{"compound": "CuBSe2 (110) with a Bi12SiO20 (110) overlayer", "method": "r2SCAN+rVV10", "work of separation per unit area [J/m^2]": 0.543, "shortest interatomic distance across the interface [Å]": 1.27, "interfacial dipole [eV]": -1.09}
{"compound": "BaCeO3 (010) with a PbSe (100) overlayer", "method": "r2SCAN+rVV10", "work of separation per unit area [J/m^2]": 0.848, "shortest interatomic distance across the interface [Å]": 2.39, "interfacial dipole [eV]": 1.80}
{"compound": "ZnFe2O4 (100) with a CaSe (100) overlayer", "method": "r2SCAN+rVV10", "work of separation per unit area [J/m^2]": 1.47, "shortest interatomic distance across the interface [Å]": 2.15, "interfacial dipole [eV]": -1.87}
{"compound": "HfSe2 (0001) with a Mg3Sb2 (0001) overlayer", "method": "r2SCAN+rVV10", "work of separation per unit area [J/m^2]": 0.688, "shortest interatomic distance across the interface [Å]": 2.74, "interfacial dipole [eV]": -2.06}
{"compound": "Ba2ZnAs2 (010) with a MgWO4 (010) overlayer, fit 2", "method": "r2SCAN+rVV10", "work of separation per unit area [J/m^2]": 0.988, "shortest interatomic distance across the interface [Å]": 2.69, "interfacial dipole [eV]": 0.660}
{"compound": "Sn (110) with an YCo5 (11-21) overlayer", "method": "r2SCAN+rVV10", "work of separation per unit area [J/m^2]": 2.66, "shortest interatomic distance across the interface [Å]": 2.58, "Φ(YCo5) − Φ(Sn) [eV]": -0.528}
{"compound": "Cu (110) with an Ir3Si4 (100) overlayer, fit 4", "method": "r2SCAN+rVV10", "work of separation per unit area [J/m^2]": 3.39, "shortest interatomic distance across the interface [Å]": 2.24, "Φ(Ir3Si4) − Φ(Cu) [eV]": 0.0781}
{"compound": "CuAlS2 (110) with a Mg2Ge (110) overlayer, fit 2", "method": "r2SCAN+rVV10", "work of separation per unit area [J/m^2]": 0.756, "shortest interatomic distance across the interface [Å]": 2.37, "interfacial dipole [eV]": -1.15}
{"compound": "SrIn2P2 (0001) with a DyCl3 (001) overlayer", "method": "r2SCAN+rVV10", "work of separation per unit area [J/m^2]": 0.485, "shortest interatomic distance across the interface [Å]": 2.67, "interfacial dipole [eV]": 0.478}
{"compound": "AlSb (110) with a Ga2AsP (112) [zincblende (110)] overlayer", "method": "r2SCAN+rVV10", "work of separation per unit area [J/m^2]": 0.824, "shortest interatomic distance across the interface [Å]": 2.40, "interfacial dipole [eV]": 0.0270}
{"compound": "CaWO4 (001) with a LiCl (100) overlayer", "method": "r2SCAN+rVV10", "work of separation per unit area [J/m^2]": 0.772, "shortest interatomic distance across the interface [Å]": 1.96, "interfacial dipole [eV]": -0.105}
{"compound": "KN3 (001) with a NiO (100) overlayer", "method": "r2SCAN+rVV10", "work of separation per unit area [J/m^2]": 0.409, "shortest interatomic distance across the interface [Å]": 2.57, "interfacial dipole [eV]": 0.377}